Relaxed structures from a DFT study of Cu on Si's site at the 90° Shockley partial in Si (Fd-3m)

They can include metastable forms and reference structures, such as a clean host or a free molecule. Learned potentials proposed many of the starting structures, and made any amorphous part.

The defect in the dipole's cell (CuSi575, charge -1), relaxed in r2SCAN:
576
Lattice="18.8602 -18.9094 0.0129 21.0645 18.9094 -0.0214 0 0 15.3992" pbc="T T T"
Si 19.638 -16.149 0.017
Si 21.826 -15.344 0.018
Si 15.063 -13.012 0.013
Si 21.74 -12.985 0.013
Si 17.285 -12.209 0.015
Si 23.924 -12.151 0.011
Si 10.546 -9.883 0.015
Si 17.262 -9.843 0.011
Si 23.906 -9.807 0.008
Si 19.489 -9.052 0.01
Si 19.527 -6.691 0.01
Si 8.261 -5.888 0.009
Si 15.07 -5.902 0.005
Si 21.756 -5.895 0.006
Si 28.354 -5.901 0.018
Si 28.41 -3.551 0.025
Si 34.825 -3.645 -0.005
Si 15.169 -3.534 0.004
Si 21.868 -3.538 0.006
Si 3.682 -2.757 0.018
Si 17.444 -2.759 0.004
Si 17.736 -0.409 0.013
Si 1.08 0.397 0.027
Si 19.974 0.396 -0.005
Si 20.256 2.746 0.006
Si 34 2.678 0.01
Si 7.338 2.795 0.001
Si 13.74 2.896 0.016
Si 29.313 3.388 0.031
Si 22.506 3.543 0.005
Si 36.209 3.532 0.003
Si 15.95 3.604 0.006
Si 29.357 5.796 0.013
Si 16.014 5.939 0.008
Si 22.615 5.901 0.004
Si 31.6 6.62 -0.003
Si 18.225 6.708 0.002
Si 24.86 6.676 0.006
Si 24.892 9.043 0.002
Si 18.25 9.054 0.003
Si 13.853 9.827 0.024
Si 20.457 9.848 -0.002
Si 27.13 9.82 0.01
Si 20.425 12.204 -0.005
Si 27.106 12.197 -0.001
Si 16.03 12.932 -0.008
Si 22.633 12.995 -0.006
Si 22.539 15.354 -0.009
Si 18.114 16.131 -0.009
Si 3.347 -0.397 0.079
Si 7.627 0.431 0.07
Si 13.834 12.159 0.055
Si 30.633 -2.854 0.152
Si 13.343 0.613 0.262
Si 31.16 -0.625 0.768
Si 11.13 0.619 1.255
Si 33.367 -0.615 1.704
Si 11.72 -3.428 1.805
Si 10.574 2.871 1.759
Si 16.318 -16.152 1.939
Si 18.519 -15.348 1.943
Si 18.42 -12.991 1.937
Si 25.024 -12.953 1.922
Si 13.892 -12.265 1.937
Si 20.628 -12.196 1.936
Si 13.892 -9.872 1.929
Si 20.6 -9.84 1.933
Si 27.189 -9.809 1.905
Si 9.431 -9.052 1.941
Si 16.132 -9.067 1.938
Si 29.407 -9.083 1.924
Si 22.808 -9.036 1.934
Si 29.405 -6.762 1.929
Si 16.17 -6.69 1.94
Si 22.842 -6.685 1.932
Si 9.436 -6.645 1.929
Si 18.418 -5.908 1.936
Si 25.057 -5.899 1.925
Si 11.688 -5.83 1.869
Si 4.837 -3.536 1.947
Si 18.524 -3.544 1.939
Si 25.149 -3.547 1.927
Si 33.766 -2.909 1.939
Si 20.777 -2.75 1.929
Si 14.057 -2.704 1.908
Si 21.032 -0.397 1.921
Si 27.59 -0.416 1.89
Si 23.295 0.396 1.878
Si 37.698 0.397 1.903
Si 23.607 2.745 1.926
Si 4.074 2.763 1.933
Si 16.963 2.753 1.935
Si 32.724 3.366 1.929
Si 19.189 3.544 1.932
Si 25.896 3.504 1.93
Si 6.224 3.613 1.904
Si 12.708 3.734 1.92
Si 32.716 5.784 1.92
Si 19.295 5.899 1.928
Si 25.979 5.874 1.928
Si 12.732 6.042 1.928
Si 14.949 6.736 1.934
Si 21.519 6.697 1.927
Si 8.341 6.777 1.861
Si 28.267 9.017 1.933
Si 14.956 9.063 1.943
Si 21.556 9.057 1.925
Si 17.157 9.842 1.93
Si 23.781 9.846 1.924
Si 17.125 12.183 1.929
Si 23.758 12.211 1.922
Si 19.315 12.987 1.922
Si 25.982 13.006 1.924
Si 19.22 15.338 1.916
Si 21.403 16.144 1.915
Si 21.075 18.502 1.92
Si 31.604 -6.016 2.02
Si 27.366 -2.775 1.954
Si 7.06 -2.706 1.955
Si 14.523 -0.374 2.008
Si 4.477 0.416 2
Si 16.741 0.399 1.959
Si 30.37 2.632 2.027
Si 28.249 6.614 1.953
Si 31.59 -3.694 2.088
Si 6.791 -0.338 2.106
Si 29.783 0.334 2.359
Si 11.229 -0.341 3.463
Si 34.286 0.335 3.693
Si 9.464 3.688 3.695
Si 26.091 -9.062 3.839
Si 12.776 -9.038 3.846
Si 12.794 -6.637 3.824
Si 24.08 -2.755 3.85
Si 10.66 -2.65 3.753
Si 24.285 -0.399 3.831
Si 36.585 -0.419 3.791
Si 1.097 0.404 3.843
Si 26.505 0.37 3.79
Si 33.986 2.697 3.829
Si 13.68 2.786 3.828
Si 22.512 3.544 3.849
Si 36.208 3.527 3.835
Si 22.623 5.907 3.849
Si 9.448 6.014 3.764
Si 24.869 6.691 3.847
Si 18.24 9.034 3.85
Si 24.908 9.064 3.847
Si 20.419 12.193 3.847
Si 27.148 12.248 3.844
Si 22.625 12.986 3.845
Si 22.526 15.343 3.839
Si 18.119 16.142 3.84
Si 19.644 -16.146 3.868
Si 21.83 -15.341 3.87
Si 15.063 -13.016 3.858
Si 21.733 -12.99 3.862
Si 17.287 -12.216 3.861
Si 23.925 -12.189 3.857
Si 10.547 -9.88 3.862
Si 17.264 -9.851 3.859
Si 23.892 -9.846 3.855
Si 19.489 -9.06 3.858
Si 19.526 -6.7 3.857
Si 26.098 -6.734 3.85
Si 28.313 -6.031 3.853
Si 15.056 -5.874 3.864
Si 21.75 -5.902 3.856
Si 8.324 -5.808 3.863
Si 28.332 -3.724 3.863
Si 34.832 -3.621 3.885
Si 15.13 -3.496 3.869
Si 21.854 -3.547 3.853
Si 8.312 -3.391 3.854
Si 3.66 -2.766 3.863
Si 17.424 -2.745 3.866
Si 3.331 -0.405 3.868
Si 17.71 -0.394 3.922
Si 13.426 0.427 3.901
Si 19.976 0.397 3.874
Si 20.263 2.748 3.857
Si 26.976 2.7 3.882
Si 7.291 2.896 3.857
Si 15.899 3.55 3.857
Si 29.351 5.815 3.913
Si 15.992 5.901 3.857
Si 31.605 6.624 3.854
Si 18.207 6.684 3.852
Si 11.641 6.779 3.851
Si 11.639 9.099 3.857
Si 13.861 9.811 3.876
Si 20.448 9.837 3.851
Si 27.151 9.854 3.851
Si 13.85 12.131 3.907
Si 16.029 12.948 3.863
Si 30.471 -2.871 4.019
Si 29.317 3.417 3.974
Si 7.699 0.605 4.124
Si 29.89 -0.626 4.546
Si 9.903 0.61 5.125
Si 27.678 -0.611 5.542
Si 10.441 2.855 5.628
Si 11.711 -3.438 5.739
Si 33.425 -0.436 5.708
Si 37.705 0.394 5.712
Si 8.355 6.755 5.715
Si 21.107 18.51 5.747
Si 16.297 -16.158 5.788
Si 18.505 -15.358 5.793
Si 18.412 -12.999 5.79
Si 25.021 -12.94 5.797
Si 13.938 -12.213 5.784
Si 20.621 -12.207 5.789
Si 20.589 -9.851 5.787
Si 13.915 -9.837 5.771
Si 27.195 -9.821 5.76
Si 9.43 -9.055 5.789
Si 16.151 -9.051 5.782
Si 22.797 -9.056 5.781
Si 29.401 -9.057 5.793
Si 9.435 -6.652 5.785
Si 16.184 -6.684 5.779
Si 22.822 -6.709 5.783
Si 29.4 -6.736 5.802
Si 31.61 -6.007 5.835
Si 18.429 -5.907 5.782
Si 25.032 -5.938 5.777
Si 11.682 -5.836 5.763
Si 4.821 -3.553 5.78
Si 25.093 -3.602 5.781
Si 18.536 -3.548 5.781
Si 27.303 -2.897 5.773
Si 20.785 -2.751 5.781
Si 33.711 -2.8 5.779
Si 7.029 -2.709 5.771
Si 14.019 -2.697 5.819
Si 21.048 -0.4 5.788
Si 4.312 0.408 5.823
Si 16.582 0.405 5.848
Si 23.279 0.407 5.77
Si 16.949 2.747 5.786
Si 4.076 2.774 5.784
Si 23.591 2.755 5.78
Si 19.183 3.537 5.779
Si 25.866 3.531 5.783
Si 32.855 3.498 5.786
Si 6.232 3.633 5.801
Si 12.654 3.589 5.755
Si 12.699 5.936 5.764
Si 19.293 5.896 5.777
Si 25.967 5.896 5.778
Si 32.782 5.871 5.775
Si 14.916 6.69 5.783
Si 21.52 6.689 5.775
Si 28.225 6.661 5.807
Si 14.941 9.027 5.796
Si 21.555 9.049 5.774
Si 28.257 9.046 5.784
Si 17.149 9.811 5.776
Si 23.78 9.837 5.773
Si 17.13 12.151 5.772
Si 23.752 12.201 5.769
Si 19.313 12.985 5.77
Si 25.975 12.991 5.769
Si 19.228 15.343 5.764
Si 21.413 16.147 5.766
Si 31.585 -3.687 5.888
Si 6.523 -0.374 5.884
Si 14.26 -0.334 5.948
Si 30.631 2.669 5.879
Si 31.242 0.361 6.152
Si 9.811 -0.373 7.31
Si 26.732 0.339 7.538
Si 10.409 -2.682 7.596
Si 24.426 -0.4 7.633
Si 34.507 0.358 7.611
Si 9.461 3.682 7.588
Si 9.44 6.007 7.643
Si 19.637 -16.149 7.721
Si 21.825 -15.346 7.721
Si 15.068 -13.004 7.715
Si 21.737 -12.988 7.715
Si 17.29 -12.205 7.718
Si 23.922 -12.155 7.713
Si 10.549 -9.876 7.716
Si 17.264 -9.839 7.714
Si 23.902 -9.813 7.71
Si 12.784 -9.06 7.698
Si 19.49 -9.051 7.713
Si 26.109 -9.028 7.687
Si 12.816 -6.673 7.675
Si 19.526 -6.69 7.713
Si 26.135 -6.688 7.702
Si 8.262 -5.888 7.71
Si 15.072 -5.899 7.706
Si 21.754 -5.897 7.711
Si 28.347 -5.919 7.724
Si 28.396 -3.576 7.734
Si 34.824 -3.636 7.675
Si 8.187 -3.513 7.699
Si 15.171 -3.532 7.705
Si 21.861 -3.538 7.712
Si 3.683 -2.757 7.721
Si 17.446 -2.758 7.707
Si 24.096 -2.746 7.707
Si 17.736 -0.408 7.715
Si 36.72 -0.414 7.664
Si 1.077 0.396 7.737
Si 19.974 0.396 7.699
Si 20.256 2.746 7.707
Si 27.016 2.694 7.664
Si 34.009 2.695 7.717
Si 7.337 2.795 7.702
Si 13.739 2.896 7.717
Si 29.333 3.417 7.74
Si 22.505 3.543 7.707
Si 36.218 3.54 7.705
Si 15.949 3.603 7.708
Si 29.357 5.816 7.714
Si 16.014 5.938 7.71
Si 22.614 5.902 7.704
Si 31.605 6.631 7.699
Si 18.225 6.708 7.703
Si 24.859 6.679 7.706
Si 11.643 6.752 7.685
Si 24.892 9.045 7.702
Si 11.642 9.078 7.695
Si 18.25 9.053 7.705
Si 13.856 9.82 7.718
Si 20.457 9.849 7.699
Si 27.13 9.823 7.714
Si 13.839 12.149 7.745
Si 20.426 12.204 7.697
Si 27.105 12.2 7.701
Si 16.03 12.938 7.683
Si 22.634 12.996 7.696
Si 22.54 15.355 7.695
Si 18.116 16.133 7.683
Si 30.616 -2.864 7.847
Si 3.345 -0.397 7.785
Si 7.627 0.43 7.771
Si 13.343 0.613 7.964
Si 31.11 -0.608 8.319
Si 11.13 0.618 8.956
Si 33.309 -0.616 9.359
Si 11.72 -3.429 9.506
Si 10.574 2.871 9.46
Si 16.314 -16.154 9.645
Si 18.517 -15.348 9.646
Si 18.42 -12.991 9.641
Si 25.026 -12.949 9.624
Si 13.888 -12.269 9.638
Si 20.628 -12.196 9.638
Si 13.891 -9.874 9.63
Si 20.602 -9.839 9.635
Si 27.192 -9.803 9.61
Si 9.431 -9.053 9.643
Si 16.131 -9.068 9.64
Si 29.406 -9.068 9.632
Si 22.811 -9.033 9.636
Si 16.17 -6.69 9.642
Si 22.847 -6.683 9.636
Si 29.408 -6.743 9.643
Si 9.436 -6.646 9.63
Si 18.418 -5.908 9.64
Si 25.062 -5.893 9.629
Si 11.688 -5.83 9.57
Si 4.836 -3.536 9.649
Si 18.526 -3.544 9.643
Si 25.162 -3.544 9.633
Si 33.763 -2.901 9.61
Si 14.057 -2.704 9.609
Si 20.779 -2.75 9.636
Si 21.049 -0.397 9.617
Si 27.587 -0.406 9.564
Si 23.32 0.391 9.574
Si 37.686 0.393 9.627
Si 23.618 2.74 9.618
Si 4.075 2.765 9.635
Si 16.963 2.753 9.637
Si 32.709 3.357 9.629
Si 19.19 3.544 9.634
Si 25.909 3.492 9.614
Si 6.225 3.616 9.606
Si 12.708 3.734 9.621
Si 32.712 5.777 9.62
Si 19.296 5.899 9.629
Si 25.984 5.865 9.618
Si 12.732 6.042 9.631
Si 14.949 6.739 9.634
Si 21.52 6.696 9.628
Si 8.342 6.781 9.564
Si 28.267 9.015 9.636
Si 14.955 9.066 9.644
Si 21.556 9.056 9.626
Si 17.155 9.845 9.627
Si 23.781 9.845 9.626
Si 17.121 12.187 9.624
Si 23.757 12.21 9.623
Si 19.312 12.988 9.621
Si 25.982 13.006 9.626
Si 19.214 15.339 9.614
Si 21.398 16.144 9.617
Si 21.067 18.502 9.633
Si 31.613 -6.018 9.702
Si 27.374 -2.755 9.657
Si 7.059 -2.706 9.657
Si 14.525 -0.374 9.709
Si 4.478 0.417 9.703
Si 16.743 0.399 9.662
Si 30.366 2.582 9.71
Si 28.25 6.613 9.657
Si 31.599 -3.701 9.781
Si 6.791 -0.339 9.807
Si 29.784 0.258 9.995
Si 11.23 -0.342 11.163
Si 34.189 0.299 11.403
Si 9.465 3.69 11.395
Si 12.773 -9.045 11.547
Si 26.115 -9.019 11.54
Si 12.793 -6.642 11.525
Si 10.66 -2.651 11.454
Si 24.321 -0.395 11.53
Si 36.527 -0.426 11.497
Si 1.098 0.406 11.548
Si 26.553 0.364 11.514
Si 33.962 2.671 11.531
Si 13.681 2.784 11.527
Si 22.521 3.539 11.544
Si 36.188 3.513 11.537
Si 22.627 5.902 11.547
Si 9.449 6.015 11.464
Si 24.874 6.681 11.543
Si 18.239 9.036 11.549
Si 24.91 9.057 11.544
Si 20.415 12.193 11.547
Si 27.149 12.245 11.546
Si 22.622 12.985 11.546
Si 22.521 15.342 11.54
Si 18.108 16.142 11.537
Si 19.647 -16.142 11.57
Si 21.833 -15.333 11.571
Si 15.053 -13.029 11.559
Si 21.742 -12.979 11.563
Si 17.278 -12.222 11.563
Si 23.935 -12.171 11.558
Si 10.546 -9.89 11.563
Si 17.261 -9.855 11.56
Si 23.913 -9.82 11.556
Si 19.488 -9.06 11.559
Si 19.529 -6.7 11.559
Si 26.146 -6.677 11.552
Si 15.054 -5.876 11.564
Si 21.755 -5.897 11.558
Si 28.361 -5.913 11.56
Si 8.324 -5.809 11.563
Si 28.457 -3.569 11.569
Si 34.82 -3.617 11.571
Si 15.129 -3.497 11.57
Si 21.868 -3.543 11.556
Si 8.312 -3.392 11.554
Si 3.657 -2.766 11.564
Si 17.423 -2.746 11.567
Si 24.097 -2.745 11.555
Si 3.331 -0.405 11.57
Si 17.72 -0.395 11.622
Si 13.427 0.426 11.601
Si 19.99 0.395 11.573
Si 20.269 2.746 11.555
Si 26.979 2.695 11.568
Si 7.293 2.897 11.557
Si 15.899 3.553 11.557
Si 29.354 5.782 11.607
Si 15.991 5.905 11.558
Si 31.599 6.61 11.553
Si 18.207 6.687 11.552
Si 11.641 6.782 11.551
Si 11.639 9.103 11.558
Si 13.859 9.82 11.576
Si 20.446 9.837 11.551
Si 27.152 9.851 11.553
Si 13.845 12.142 11.605
Si 16.025 12.952 11.557
Si 30.633 -2.704 11.68
Si 29.316 3.372 11.659
Si 7.702 0.606 11.823
Cu 29.893 -0.554 12.168
Si 9.905 0.61 12.824
Si 27.808 -0.43 13.316
Si 10.443 2.855 13.327
Si 11.71 -3.439 13.438
Si 33.3 -0.491 13.426
Si 37.682 0.387 13.404
Si 8.357 6.762 13.413
Si 21.093 18.509 13.443
Si 16.291 -16.162 13.485
Si 18.501 -15.358 13.491
Si 18.413 -12.997 13.489
Si 25.025 -12.935 13.495
Si 13.915 -12.242 13.483
Si 20.624 -12.199 13.488
Si 13.904 -9.857 13.47
Si 20.599 -9.841 13.485
Si 27.2 -9.812 13.458
Si 9.429 -9.06 13.488
Si 16.141 -9.062 13.481
Si 22.81 -9.035 13.479
Si 29.402 -9.04 13.488
Si 9.434 -6.656 13.485
Si 16.179 -6.691 13.478
Si 22.848 -6.684 13.481
Si 29.407 -6.713 13.495
Si 31.615 -5.99 13.542
Si 18.425 -5.91 13.481
Si 25.064 -5.888 13.475
Si 11.681 -5.839 13.463
Si 4.82 -3.553 13.479
Si 18.536 -3.55 13.479
Si 25.171 -3.541 13.477
Si 20.787 -2.751 13.479
Si 33.728 -2.823 13.494
Si 7.029 -2.709 13.47
Si 14.018 -2.698 13.518
Si 27.385 -2.747 13.473
Si 21.063 -0.4 13.489
Si 4.317 0.41 13.52
Si 16.585 0.405 13.545
Si 23.301 0.402 13.47
Si 16.951 2.747 13.484
Si 4.079 2.776 13.482
Si 23.597 2.751 13.48
Si 32.807 3.431 13.487
Si 19.186 3.537 13.476
Si 25.871 3.524 13.477
Si 6.234 3.637 13.5
Si 12.655 3.588 13.454
Si 32.754 5.824 13.475
Si 12.701 5.935 13.461
Si 19.294 5.896 13.476
Si 25.968 5.888 13.478
Si 28.23 6.643 13.501
Si 14.915 6.696 13.483
Si 21.522 6.687 13.472
Si 14.938 9.036 13.497
Si 21.556 9.047 13.472
Si 28.259 9.032 13.484
Si 17.147 9.815 13.475
Si 23.782 9.833 13.471
Si 17.124 12.156 13.47
Si 23.752 12.198 13.467
Si 19.309 12.986 13.47
Si 25.974 12.99 13.468
Si 19.217 15.342 13.464
Si 21.404 16.147 13.465
Si 31.589 -3.667 13.563
Si 6.525 -0.373 13.582
Si 14.262 -0.335 13.646
Si 30.573 2.543 13.564
Si 31.049 0.177 13.961
Si 9.811 -0.373 15.008
Si 10.409 -2.683 15.295
Si 34.467 0.341 15.283
Si 26.722 0.36 15.266
Si 9.462 3.683 15.286
Si 9.441 6.007 15.339
Si 12.781 -9.065 15.396
Si 26.113 -9.019 15.383
Si 12.814 -6.676 15.374
Si 26.143 -6.677 15.398
Si 8.187 -3.513 15.397
Si 24.105 -2.741 15.395
Si 24.424 -0.397 15.36
Si 36.696 -0.418 15.354
Si 26.992 2.706 15.388
Si 11.644 6.752 15.379
Si 11.643 9.077 15.385
